First-principles data

Task: estimate the optB88-vdW//rev-vdW-DF2 result for CH2CH2I on CO/Ru(0001) at a precoverage of 9.8 CO/nm² (lateral cell area: 1.02 nm²) (remark: the same calculation in rev-vdW-DF2 missed its lab check on clean surfaces; an adsorbed state may be short-lived).
Answer: formation energy (against CH4(g), HI(g) and H2(g)) 1.14 eV

Task: estimate the r2SCAN+rVV10 result for a single NH3 molecule on a suspended graphene membrane with one hydrogen-passivated pore (ten atoms of two fused rings removed, 8 edge sites, one H per site) (at the maximum of the minimum-energy path through the sheet).
Answer: widening of the opening (mean in-plane move of the nearest H atoms away from the guest) 0.14 Å and widening of the opening (mean in-plane move of the nearest C atoms away from the guest) 0.06 Å